Computed values

Ge–H bond of GeH(SiH₃)₂–H, a SiGe cluster model, cleaved by water with NH₃ assisting, in water, direct reaction in 1 M etchant without forming an adduct, 3 extra explicit solvent waters by ωB97M-V/SMD//B3LYP-D4 (remark: this method missed its lab check) → electronic energy of the reactant complex relative to the separated reactants -23.1 kJ/mol, electronic energy of the transition state relative to the separated reactants (Ge-O forms, Ge-H breaks and H transfer) 104.7 kJ/mol, electronic energy of the product complex relative to the separated reactants 2.2 kJ/mol
Al2SbAs in P-4m2, Mn on Al's site, an ordered alloy by HSE (remark: spin-orbit coupling matters here, and is left out; less sure for a partly filled d or f shell; this method missed its lab check) → transition level above valence band (0/-1) 0.38 eV, transition level below conduction band (0/-1) 0.96 eV